1. Hg3CdH4 (Immm): r2SCAN+rVV10 wavelength at the reflectance minimum 670 nm, dip reflectance 31 %
2. Am1 Cr1 O1 S2 (No. 12): r2SCAN meta-GGA average Bader charge of Cr 1.48 e, average Bader charge of Am 1.93 e, average Bader charge of O -1.27 e, average Bader charge of S -1.07 e
3. Hf2 In1 P1 (No. 166): r2SCAN meta-GGA Hf–P nearest-neighbor distance 2.51 Å, Hf–In nearest-neighbor distance 3.10 Å
4. Ga2 Ni13 (No. 2): r2SCAN meta-GGA ⟨V_Bader⟩(Ni) 10.8 Å3, ⟨V_Bader⟩(Ga) 11.0 Å3
5. Ag5 F6 Tl1 (No. 12): r2SCAN meta-GGA E above hull 33 meV atom⁻¹, energy of cohesion 3.08 eV atom⁻¹, crystallographic density Dx 7.76 g cm⁻³, spin-orbit-corrected formation energy per atom -1.254 eV atom⁻¹
6. Cr4 Si5 Ta2 (No. 72): r2SCAN meta-GGA N(EF) including spin-orbit coupling 0.53 per eV per atom, E_coh (SOC) 5.13 eV atom⁻¹
7. Cu4 S16 Zr7 (No. 160): r2SCAN meta-GGA electron effective mass for density of states calculations 0.37 m0, effective density of states in the conduction band at 300 K 5.7e+18 per cm³, ΔE to next CB 0.25 eV, hole eff. mass 1.0 m0, density of states effective mass of holes 2.8 m0, VB effective density of states at 300 K 1.1e+20 per cm³
8. Br1 H2 Lu1 (No. 166): HSE06 hybrid DFT calculated minimum direct band gap 2.74 eV, calculated band gap including spin-orbit coupling 2.30 eV
9. Br8 In1 Pu1 Sn2 (No. 10): r2SCAN+rVV10 magnetization M 0.42 μB per atom
10. La3Cu3Bi4 (I-43d): r2SCAN+rVV10 shifted to the HSE06 gap direct absorption coefficient at 589 nm 58 per μm, ideal solar cell efficiency for a 0.5 μm thick absorber with direct absorption only 14.2 %
11. Bi4 Co1 Fe3 O12 (No. 1): r2SCAN+U heat of formation -1.46 eV atom⁻¹
12. Fr2 I6 Pu1 (No. 225): r2SCAN+U Pu–I nearest-neighbor distance 3.00 Å, Fr–I nearest-neighbor distance 4.27 Å